DFT results

Task: estimate the r2SCAN+rVV10 result for the (001) In2(C2O4)(SeO3)2·4H2O surface (space group P-1) (O-terminated, with O and H beneath).
Answer: surface energy per unit area 0.4 J/m²

Q: What does r²SCAN give for the (010) Ga2V3O8 surface (space group Cmce) (O-terminated, with V beneath)?
A: The surface energy per unit area is 1.2 J/m².

Q: What does r²SCAN give for the (20-1) surface of La2Co2Ga2C (space group C2/m) (ending in Ga over Co)?
A: The surface energy per unit area is 1.3 J/m².

Q: What does r²SCAN give for the (110) surface of Sc7Ga3N2 (space group Cmmm) (ending in half a plane of Ga over Sc and Ga)?
A: The surface energy per unit area is 1.5 J/m².

Task: estimate the r²SCAN result for the (010) CaNiGa2 surface (space group Cmcm) (Ca-terminated, with 2 Ga beneath).
Answer: surface energy per unit area 0.9 J/m²

Task: estimate the r²SCAN result for the (001) NiCu3 surface (space group Pmmm) (terminated by half a plane of Cu, with Cu and Ni beneath).
Answer: surface energy per unit area 1.9 J/m²

Q: What does r²SCAN give for the (010) ZrBi surface (space group Cmcm) (Bi-terminated, with 2 Bi beneath)?
A: The surface energy per unit area is 0.7 J/m².

Q: What does r²SCAN give for the (001) Ta3Ge surface (space group P42/n) (terminated by Ge (out of TaGe), with Ta (out of TaGe) and Ta beneath)?
A: The surface energy per unit area is 2.6 J/m².

Task: estimate the r²SCAN result for the (100) Heusler Pd2MnGe surface (terminated by half a plane of Pd, with MnGe beneath).
Answer: surface energy per unit area 1.4 J/m²

Q: What does r2SCAN+rVV10 give for the (001) Ba2VS4 surface (space group P21/m) (Ba-terminated, with S beneath)?
A: The surface energy per unit area is 0.5 J/m².

Q: What does r²SCAN give for the (01-12) surface of Ti4C3N (space group R-3m) (ending in half a plane of CN over 2 Ti)?
A: The surface energy per unit area is 3.1 J/m².

Q: What does r²SCAN give for the (110) surface of cubic antiperovskite Ca3GeO (space group Pm-3m) (ending in half a plane of Ca over CaGeO) (remark: The ionisation energy lies outside the usual range, so it may be wrong)?
A: The surface energy per unit area is 0.8 J/m².

Q: What does r²SCAN give for the (110) Ag5SiO4 surface (space group Pnnm) (terminated by 2 O (out of Ag2O2), with 2 Ag (out of Ag2O2) and Si beneath)?
A: The surface energy per unit area is 0.6 J/m².

Q: What does r²SCAN give for the (100) ZnGaAlO4 surface (space group Imma) (terminated by half a plane of O, with half a plane of Al, half a plane of O and ZnGaO2 beneath)?
A: The surface energy per unit area is 1.9 J/m².

Task: estimate the r²SCAN result for the (0001) 1:2 ordered perovskite Ba3MgTa2O9 surface (terminated by half a plane of Mg, with Ba beneath).
Answer: surface energy per unit area 1.3 J/m²

Q: What does r²SCAN give for the (211) surface of Ta6SnSb (space group Pm-3) (ending in 2 Ta over Ta2SnSb)?
A: The surface energy per unit area is 2.0 J/m².

Task: estimate the r²SCAN result for the (110) surface of B2 YCd (space group Pm-3m) (ending in YCd over YCd).
Answer: surface energy per unit area 1.1 J/m²

Q: What does r²SCAN give for the (01-12) Gd2CCl surface (space group R-3m) (Gd-terminated, with CCl beneath)?
A: The surface energy per unit area is 1.1 J/m².

Q: What does r²SCAN give for the (10-10) Cr2P surface (space group P-62m) (Cr-terminated, with P beneath)?
A: The surface energy per unit area is 1.5 J/m².

Q: What does r²SCAN give for the (110) Zn2Ti3O8 surface (space group C2/m) (O-terminated, with O and Zn beneath)?
A: The surface energy per unit area is 1.1 J/m².

Q: What does r²SCAN give for the (001) surface of YRuO3 (space group Pnma) (ending in 2 O over O)?
A: The surface energy per unit area is 1.7 J/m².

Task: estimate the r²SCAN result for the (001) ordered CuIn0.5Al0.5S2 surface (space group I-42m) (terminated by half a plane of Cu, with 2 S beneath).
Answer: surface energy per unit area 0.4 J/m²

Task: estimate the r²SCAN result for the (010) surface of Sc2Se3 (space group C2/c) (ending in ScSe2 over Sc2Se2).
Answer: surface energy per unit area 0.4 J/m²

Task: estimate the r2SCAN+rVV10 result for the (20-1) Ba3Mg2As4 surface (space group C2/m) (terminated by half a plane of Ba, with As beneath).
Answer: surface energy per unit area 0.6 J/m²

Task: estimate the r2SCAN+rVV10 result for the (001) surface of Ba2ZrS4 (space group I4/mmm) (ending in S over Ba).
Answer: surface energy per unit area 0.5 J/m²

Task: estimate the r²SCAN result for the (10-1) double perovskite Ca2FeReO6 surface (terminated by half a plane of O, with half a plane of O, O, Ca2FeRe, O, 2 O, 2 O and O beneath).
Answer: surface energy per unit area 1.1 J/m²

Task: estimate the r²SCAN result for the (0001) ScMgAu2Zn2 surface (space group P-3m1) (terminated by half a plane of Mg, with AuZn beneath).
Answer: surface energy per unit area 1.0 J/m²

Q: What does r²SCAN give for the (001) Na4AuTl surface (space group Fmmm) (terminated by half a plane of Na, with Tl beneath)?
A: The surface energy per unit area is 0.5 J/m².

Q: What does r²SCAN give for the (100) Cu2CdSiTe2S2 surface (space group C2) (terminated by half a plane of Cu, with Te beneath)?
A: The surface energy per unit area is 0.3 J/m².

Task: estimate the r²SCAN result for the (100) surface of Gd5Ir2 (space group C2/c) (ending in Gd over Ir).
Answer: surface energy per unit area 0.9 J/m²

Q: What does r²SCAN give for the (010) surface of BaMn3O6 (space group C2/m) (ending in BaMn3O6 over BaMn3O6)?
A: The surface energy per unit area is 0.7 J/m².

Task: estimate the r2SCAN+rVV10 result for the (001) Ba7SnBi2O2 surface (space group I4/mmm) (Ba-terminated, with Bi beneath).
Answer: surface energy per unit area 0.4 J/m²